First-principles data

## hexagonal WNbS<sub>3</sub>Te (P-6m2)
optB88-vdW results
remark: doubtful
density of electronic states g(E) within roughly 0.4 eV on either side of the Fermi level: 0.403 states/eV per atom

## tetragonal NaLaHfZrO<sub>6</sub> (I-4)
DFT (PBE) results
E<sub>f</sub>: -3.23 eV/atom

## Pt2Mo-type VNi<sub>2</sub> (Immm)
DFT-LDA results
density of electronic states g(E) within roughly 0.2 eV on either side of the Fermi level: 0.854 states/eV per atom
average Fermi velocity: 3.508 10⁵ m/s

## rhombohedral CdMn<sub>3</sub>Te<sub>4</sub> (R3m)
DFT (PBE) results
unit-cell edge length a: 4.562 Å
cell parameter along the c axis: 44.36 Å
ρ: 4.909 g/cm^3
average distance from each atom to its closest neighbor: 2.765 Å
distance from cadmium to the closest atom in its first coordination shell: 2.842 Å
maximum distance from Cd to its first-shell neighbors: 2.863 Å

## tetragonal RbFe<sub>3</sub>F<sub>10</sub> (I-42m)
PBE+U results
maximum local spin moment: 4.430 Bohr magnetons

## tetragonal ordered Sc<sub>0.5</sub>Al<sub>0.5</sub>N (P4/mmm), ε<sub>biax</sub> = +1% in the (001) plane
WC results
computed band gap: 0.65 eV

## W<sub>2</sub>MoTe<sub>6</sub>, ultrathin sheet
DFT-LDA results
conduction band minimum below the vacuum level: 3.84 eV

## Zn6S5Te (Cm), -2% uniaxial strain along [100]
DFT (PBE) results
unit-cell edge length a: 20.05 Å
unit-cell parameter b: 3.974 Å
cell parameter along the c axis: 6.803 Å
ρ: 4.391 g/cm^3
average distance from each atom to its closest neighbor: 2.368 Å
distance from zinc to the closest atom in its first coordination shell: 2.323 Å

## Al2Cu (P-3m1), +0.5% uniaxial strain along [1-100]
DFT (PBEsol) results
density of electronic states g(E) within roughly 0.2 eV on either side of the Fermi level: 0.244 states/eV per atom
average Fermi velocity: 10.06 10⁵ m/s
strain energy E<sub>s</sub>: 0.059 meV/atom
uniaxial stress σ (positive in tension): 0.523 GPa

## Al5Ga3N8 (P-4), -3.6% biaxial strain in the (100) plane, other dimensions held
PET-OMat-S (machine-learned potential) results
strain energy E<sub>s</sub>: 39.82 meV/atom
direction-averaged in-plane stress σ<sub>ip</sub> (positive for tension): -17.29 GPa

## monoclinic Pb<sub>3</sub>ZrTi<sub>2</sub>O<sub>9</sub> (Pm)
r2SCAN meta-GGA results
remark: doubtful: it includes the strain energy of another functional's geometry
E<sub>f</sub>: -2.64 eV/atom

## monoclinic HfGeSiO<sub>6</sub> (P2)
HSE06@PBE results
computed minimum direct band gap: 6.246 eV